DFT results

Q: What does r2SCAN give for interstitial H in amorphous In2O3 (in cells of 150 atoms) (150-atom supercell, sample 5) (remark: a learned potential made the glass; not checked against measurements; the RPA puts such levels lower in energy)?
A: The transition level below conduction band (+1/-1, between each charge's most stable site, counting only the hydride at -1) is -1.68 eV.

Task: estimate the HISS result for O-site N in amorphous Ga-Zn mixed oxide ([Ga]:[Zn] = 2:1) (mean across sites) (remark: a learned potential made the glass; not checked against measurements, and a related check on crystals missed; a single hole may be bound too weakly).
Answer: transition level below conduction band (+1/0) 2.07 eV, transition level below conduction band (0/-1) 1.69 eV, transition level above valence band (+1/0) 1.96 eV and transition level above valence band (0/-1) 2.35 eV

Q: What does HSE06 (relaxed in HSE06) give for amorphous tin zinc oxide (Sn:Zn = 1:2 in atomic ratio) with interstitial hydrogen (mean of the samples) (remark: a learned potential made the glass; not checked against measurements; the RPA puts such levels lower in energy; some of its traps are shallow in r2SCAN, and may ionise in a larger cell)?
A: The transition level below conduction band (+1/-1, between each charge's most stable site) is -0.34 eV.

Q: What does DD-PBE0 give for amorphous indium gallium oxide (In:Ga = 1:1 in atomic ratio) with interstitial oxygen (at a site where it rests at charge 0 as a peroxide ion, with O bonded to Ga at 1.89 Å, In at 2.21 Å, and O bonded to In at 2.15 Å, Ga at 2.27 Å, In at 2.37 Å) (remark: a learned potential made the glass; not checked against measurements, and a related check on crystals missed; one site in one model)?
A: The transition level below conduction band (0/-2) is 1.60 eV and the transition level above valence band (0/-2) is 1.91 eV.

Task: estimate the DD-PBE0 result for self-trapped holes (a peroxide at charge +2) in amorphous In-Ga oxide (In:Ga = 1:5) (mean value for sites at the upper edge of the valence band) (remark: a learned potential made the glass; not checked against measurements, and a related check on crystals missed).
Answer: transition level below conduction band (+2/0) 2.63 eV and transition level above valence band (+2/0) 1.66 eV

Task: estimate the DD-PBE0 result for interstitial O in amorphous In-Zn oxide (In:Zn = 1:2) (at a site where it rests at charge 0 as a peroxide ion, with O bonded to Zn at 1.97 Å, Zn at 2.08 Å, and O bonded to In at 2.13 Å, In at 2.23 Å, Zn at 2.42 Å) (remark: a learned potential made the glass; not checked against measurements, and a related check on crystals missed; one site in one model; includes a lasting rearrangement of the glass).
Answer: transition level below conduction band (0/-2) 0.87 eV

Task: estimate the DD-PBE0 result for amorphous indium gallium oxide (In:Ga = 3:1 in atomic ratio) with interstitial oxygen (site hosting a peroxide anion at net defect charge 0, cation–O distances 2.07 Å (Ga), 2.25 and 2.61 Å (both In) for one atom, 2.05 and 2.19 Å (both In) for the other) (remark: a learned potential made the glass; not checked against measurements, and a related check on crystals missed; a single hole may be bound too weakly; one site in one model; includes a lasting rearrangement of the glass; a lower form of another sort isn't counted).
Answer: transition level below conduction band (-1/-2) 1.14 eV and transition level above valence band (-1/-2) 1.87 eV

Q: What does HSE06 give for N on O's site in amorphous In-Ga-Zn oxide (In:Ga:Zn = 2:3:1) (at an O site originally bonded to Ga at 1.81 Å, Ga at 1.87 Å, In at 2.25 Å) (remark: a learned potential made the glass; not checked against measurements, and a related check on crystals missed; a single hole may be bound too weakly; one site in one model)?
A: The transition level below conduction band (+1/0) is 0.63 eV and the transition level above valence band (+1/0) is 1.96 eV.

Q: What does HSE06 give for amorphous indium silicon oxide (In:Si = 14:1 in atomic ratio) with interstitial hydrogen (152-atom supercell, sample 3) (remark: a learned potential made the glass; not checked against measurements; the RPA puts such levels lower in energy; the trap may ionise in a larger cell)?
A: The transition level below conduction band (+1/-1, between each charge's most stable site) is -0.91 eV.

Task: estimate the HSE06 (relaxed in HSE06) result for F_O in amorphous In-Ga-Zn-O (In:Ga:Zn = 1:1:2) (O position, pre-defect bond distances (Å): 2.04 (In), 2.07 (Zn), 2.10 (Zn), 2.17 (In)) (remark: a learned potential made the glass; not checked against measurements; one site in one model; one of its charges may have a lower form).
Answer: transition level below conduction band (+1/-1) -0.30 eV

Task: estimate the HSE06 result for interstitial tungsten (W_{i}) in 2H-MoS2 (remark: a lower state may be missing; spin-orbit coupling matters here, and is left out; less sure for a partly filled d or f shell; a charge may not be stable; this method missed its lab check).
Answer: transition level below conduction band (-1/-2) 0.01 eV

Q: What does HSE06 (relaxed in HSE06) give for amorphous gallium zinc oxide (Ga:Zn = 1:2 in atomic ratio) with interstitial oxygen (at a site where it rests at charge 0 as a peroxide ion, with O bonded to Zn at 1.97 Å, Ga at 2.21 Å, Zn at 2.24 Å, and O bonded to Zn at 1.93 Å, Zn at 2.00 Å) (remark: a learned potential made the glass; not checked against measurements, and a related check on crystals missed; one site in one model; includes a lasting rearrangement of the glass; a lower form of another sort isn't counted)?
A: The transition level below conduction band (-1/-2) is 2.26 eV and the transition level above valence band (-1/-2) is 0.52 eV.

Q: What does HSE06 give for silicon at a substitutional site (Si_{Te}) in t-Te (remark: an unsure finite-size correction; not converged with the cell's size; spin-orbit coupling matters here, and is left out; this method missed its lab check)?
A: The transition level below conduction band (0/-2) is 0.52 eV.

Task: estimate the HSE06 result for carbon replacing antimony (C_{Sb}) in orthorhombic Sb2Se3 (Pnma) (4c Wyckoff site, 5 Se neighbors, mean distance 2.84 Å) (remark: not checked against measurements).
Answer: transition level below conduction band (0/-1) 0.14 eV

Task: estimate the DD-PBE0 result for F on O's site in amorphous InGaZnO4 (at an O site originally bonded to Ga at 1.84 Å, Ga at 1.88 Å, Zn at 2.03 Å) (remark: a learned potential made the glass; not checked against measurements; one site in one model; one of its charges may have a lower form; includes a lasting rearrangement of the glass).
Answer: transition level below conduction band (+1/-1) -0.87 eV

Task: estimate the HISS result for self-trapped holes (a peroxide at charge +2) in amorphous In-Zn oxide (In:Zn = 5:1) (on atoms within a few Å of an O site at the top of the valence band, originally bonded to In at 2.16 Å, In at 2.16 Å, In at 2.25 Å, In at 2.49 Å) (remark: a learned potential made the glass; not checked against measurements, and a related check on crystals missed; one site in one model).
Answer: transition level below conduction band (+2/0) 1.54 eV and transition level above valence band (+2/0) 1.37 eV

Task: estimate the HISS result for N_O in amorphous In-Ga-Zn-O (In:Ga:Zn = 1:1:4) (first shell of the O site before the defect is introduced: Ga at 1.83 Å, Zn at 1.98 Å, In at 2.05 Å) (remark: a learned potential made the glass; not checked against measurements, and a related check on crystals missed; one site in one model; includes a lasting rearrangement of the glass).
Answer: transition level below conduction band (+1/-1) 0.66 eV

Q: What does HSE06 give for V_O defect in amorphous In-Si-Zn oxide, In/Si/Zn = 3/1/2 (mean over 3 sampled sites, local environment of O: 2 In + 1 Zn) (remark: a learned potential made the glass; not checked against measurements; the RPA puts such levels lower in energy; leaves out sites that trap nothing; some of its traps are shallow in r2SCAN, and may ionise in a larger cell)?
A: The transition level below conduction band (+2/0) is -0.07 eV, the transition level below conduction band (+2/0, after any downhill hop at each charge) is -0.09 eV and the transition level below conduction band (+2/0, with both charges kept at one site) is 0.01 eV.

Task: estimate the HSE06 result for amorphous indium tungsten oxide (In:W = 5:1 in atomic ratio) with interstitial hydrogen (165-atom supercell, sample 1) (remark: a learned potential made the glass; not checked against measurements; the RPA puts such levels lower in energy).
Answer: transition level below conduction band (+1/-1, between each charge's most stable site, counting only the hydride at -1) -0.69 eV and transition level below conduction band (+1/-1, between each charge's most stable site) -0.21 eV

Q: What does DD-PBE0 give for Cl_O in amorphous In-Ga-Zn-O (In:Ga:Zn = 3:1:1) (In–O bond distances of 2.06, 2.06 and 2.17 Å at this oxygen site before the defect is introduced) (remark: a learned potential made the glass; not checked against measurements; one site in one model; one of its charges may have a lower form; includes a lasting rearrangement of the glass)?
A: The transition level below conduction band (+1/-1) is -0.36 eV.

Task: estimate the DD-PBE0 result for V_O defect in amorphous In-Ga-Sn oxide, In/Ga/Sn = 4/1/1 (mean across sites) (remark: a learned potential made the glass; not checked against measurements; leaves out sites that trap nothing, so probably too deep for the whole film; some of its traps are shallow in r2SCAN, and may ionise in a larger cell).
Answer: transition level below conduction band (+2/0) -0.23 eV, transition level below conduction band (+2/0, after any downhill hop at each charge) -0.48 eV and transition level below conduction band (+2/0, with both charges kept at one site) 0.03 eV

Task: estimate the HSE06 result for Si on F's site in rhombohedral YOF (R-3m) (remark: a charge may not be stable; the carriers may be the host's own; the host's gap may be too narrow).
Answer: transition level below conduction band (-3/-4) 0.01 eV

Task: estimate the HSE06 (relaxed in HSE06) result for amorphous indium germanium oxide (In:Ge = 5:1 in atomic ratio) with interstitial hydrogen (155-atom supercell, sample 5) (remark: a learned potential made the glass; not checked against measurements; the RPA puts such levels lower in energy).
Answer: transition level below conduction band (+1/-1, between each charge's most stable site, counting only the hydride at -1) -1.13 eV and transition level below conduction band (+1/-1, between each charge's most stable site) -0.61 eV

Q: What does HSE06 give for V_O defect in amorphous In-Ga-Zn oxide, In/Ga/Zn = 1/3/2 (mean over 4 sampled sites, local environment of O: 2 Ga + 1 Zn) (remark: a learned potential made the glass; not checked against measurements; the RPA puts such levels lower in energy)?
A: The transition level below conduction band (+2/0, after any downhill hop at each charge) is 0.30 eV.

Q: What does HISS give for O-site F in amorphous Ga-Zn mixed oxide ([Ga]:[Zn] = 1:1) (Ga–O bond distances of 1.85, 1.86 and 1.87 Å at this oxygen site before the defect is introduced) (remark: a learned potential made the glass; not checked against measurements; one site in one model; the ion has left its site, so it's more like an interstitial near a neutral vacancy; includes a lasting rearrangement of the glass)?
A: The transition level below conduction band (+1/-1) is 0.11 eV.

Q: What does r2SCAN give for O interstitial in amorphous In-Ga-Zn-O (In:Ga:Zn = 1:3:6) (at the position where it settles into a peroxide moiety at charge 0, one O threefold coordinated by Zn at 1.92, 1.95 and 2.24 Å, the other twofold at 1.98 and 2.10 Å) (remark: a learned potential made the glass; not checked against measurements, and a related check on crystals missed; the RPA puts such levels lower in energy; one site in one model; includes a lasting rearrangement of the glass)?
A: The transition level below conduction band (0/-2) is 1.26 eV.

Task: estimate the HSE06 result for interstitial magnesium (Mg_{i}) in monoclinic As2Te3 (remark: a lower state may be missing; the guest may have taken a host atom's site; spin-orbit coupling matters here, and is left out; this method missed its lab check).
Answer: transition level below conduction band (+2/0) 0.06 eV

Q: What does HSE06 give for amorphous indium gallium oxide (In:Ga = 2:1 in atomic ratio) with interstitial oxygen (site hosting a peroxide anion at net defect charge 0, cation–O distances 2.07 Å (Ga), 2.31 and 2.55 Å (both In) for one atom, 2.14 and 2.19 Å (both In) for the other) (remark: a learned potential made the glass; not checked against measurements, and a related check on crystals missed; a single hole may be bound too weakly; one site in one model)?
A: The transition level below conduction band (0/-1) is 0.36 eV and the transition level above valence band (0/-1) is 2.08 eV.

Q: What does HSE06 (relaxed in HSE06) give for V_O in a-In-Al-O (In:Al = 2:1) (mean across sites) (remark: a learned potential made the glass; not checked against measurements; the RPA puts such levels lower in energy; leaves out sites that trap nothing, so probably too deep for the whole film; some of its traps are shallow in r2SCAN, and may ionise in a larger cell)?
A: The transition level below conduction band (+2/0) is -0.19 eV, the transition level below conduction band (+2/0, after any downhill hop at each charge) is -0.26 eV and the transition level below conduction band (+2/0, with both charges kept at one site) is 0.15 eV.

Task: estimate the HSE06 result for an O vacancy in amorphous In-Zn oxide (In:Zn = 2:1) (mean over 6 sites with 3 In around the O site) (remark: a learned potential made the glass; not checked against measurements; the RPA puts such levels lower in energy; some of its traps are shallow in r2SCAN, and may ionise in a larger cell; leaves out sites that trap nothing; at some sites another trap is over 1 eV lower).
Answer: transition level below conduction band (+2/0, after any downhill hop at each charge) -0.56 eV

Task: estimate the HSE06 (relaxed in HSE06) result for O interstitial in amorphous In-Ga-Zn-O (In:Ga:Zn = 2:1:2) (site adopting a peroxide structure at charge 0, where one O sits 2.12 Å from Ga and 2.23 Å from In, and the other 1.94 Å from Ga and 1.97 Å from Zn) (remark: a learned potential made the glass; not checked against measurements, and a related check on crystals missed; the RPA puts such levels lower in energy; one site in one model; the glass itself moved as HSE06 relaxed it).
Answer: transition level below conduction band (0/-2) 0.99 eV

Task: estimate the r2SCAN result for O interstitial in amorphous In-Ga-Zn-O (In:Ga:Zn = 1:2:1) (at a site where it rests at charge 0 as a peroxide ion, with O bonded to Ga at 1.91 Å, Zn at 1.94 Å, and O bonded to Ga at 1.87 Å) (remark: a learned potential made the glass; not checked against measurements, and a related check on crystals missed; a single hole may be bound too weakly; one site in one model; includes a lasting rearrangement of the glass).
Answer: transition level below conduction band (-1/-2) 0.92 eV and transition level above valence band (-1/-2) 0.71 eV